Computed values

AgBaPtSb2 (P4/nmm, tetragonal) by r²SCAN+rVV10 → N(E_F) including spin-orbit coupling 0.28 per eV per atom
CrFeRu2 (Amm2, orthorhombic) by r²SCAN → E_form 0.17 eV/atom
HfInNZr2 (P4/mmm, tetragonal) by r²SCAN → density of states at the Fermi level 0.69 per eV per atom
C6H16Br6N4O4Re (P-1, triclinic) by r²SCAN+rVV10 → CBM effective mass 6.00 mₑ